monoclinic ordered Ga0.75Al0.25N in No. 8 by PBE => minimum distance from Al to its nearest neighbors 1.910 Å, longest Al–neighbour distance in the first coordination sphere 1.919 Å